Computed values

Formula & Symmetry & Case & Method & Remark & Specific surface energy [J/m^2] \\
\hline
Sr$_{3}$Ga$_{2}$O$_{6}$(001) slab & P2$_{1}$, No. 4 & - & r2SCAN meta-GGA & - & 0.93 \\
rock-salt PaP(100) slab & - & - & r2SCAN meta-GGA & - & 1.26 \\
CuPd$_{5}$Se$_{8}$(51$\bar{2}$) slab & C2/m, No. 12 & - & r2SCAN meta-GGA & - & 0.40 \\
Ta$_{2}$Nb(111) slab & Fmmm, No. 69 & - & r2SCAN meta-GGA & - & 2.71 \\
Zr$_{5}$Ga$_{2}$C$_{3}$(0001) slab & R$\bar{3}$m, No. 166 & - & r2SCAN meta-GGA & - & 2.00 \\
KAu$_{3}$Sn$_{3}$(012) slab & Pmmn, No. 59 & - & r2SCAN meta-GGA & - & 0.46 \\
Na2Nb5O9 & P4/mmm & (001) surface & r²SCAN+rVV10 & perhaps lowered by a distortion & 1.18 \\
Sr$_{3}$Sn$_{4}$Sb(112) slab & Cmc2$_{1}$, No. 36 & - & r²SCAN+rVV10 & - & 0.62 \\
TiV$_{4}$W(30$\bar{1}$) slab & C2/m, No. 12 & - & r2SCAN meta-GGA & - & 2.54 \\
Zr$_{3}$Ti$_{2}$Al$_{3}$(0001) slab & P6$_{3}$/mcm, No. 193 & - & r2SCAN meta-GGA & - & 1.84 \\
Ti$_{3}$Ir$_{3}$Al$_{2}$(10$\bar{1}$1) slab & R3m, No. 160 & - & DFT (PBEsol) & - & 2.25 \\
HgIn4Se3 & Pmn21 & (210) surface & r2SCAN meta-GGA & - & 0.26 \\